DFT results

Crystal & Space group & Case & Method & Remark & Net moment [μB/atom] \\
\hline
LaCo2Sn2B & P4/mmm & on the lattice of LaCo2Ga2B & DFT-HSE06 & - & 0.4 \\
NiSnF6 & R-3 & at 10 GPa & LDA+U & - & 0.2 \\
FRuTe & P3m1 & - & rVV10 & - & 0.3 \\
S$_2$Te$_2$VW & P3m1 & - & r2SCAN+rVV10 & - & 0.2 \\
paramontroseite VO2 & Pnma & +3.6% shear strain between [001] and [100] & DFT-PBEsol & - & 0.3 \\
intermetallic MgPt$_2$Ni & Cmmm & strained +4.5% in shear between [010] and [100] & DFT-PBEsol & - & 0.0 \\
Ni$_2$O$_4$Si spinel & - & biaxial ε$_∥$ = +1.6%, (110) plane & r2SCAN+rVV10 & - & 0.6 \\
barium titanium manganese oxide (Ba$_2$TiMnO$_6$) & Fm$\bar{3}$m & lattice parameters set to Ba$_2$ZrMnO$_6$ values & PBEsol+U & - & 0.3 \\
iron lanthanum titanium oxide (FeLa$_2$TiO$_6$) & P2$_1$/c & - & DFT-PBEsol & - & 0.4 \\
intermetallic MnPb & P2$_1$3 & - & DFT (LDA) & - & 1.9 \\
B2 MnPd & Pm-3m & -1.2% biaxial strain in the (001) plane & DFT-HSE06 & not the ground state & 2.4 \\
intermetallic ScCo$_2$Ag & P4/mmm & - & DFT-PBEsol & - & 0.4 \\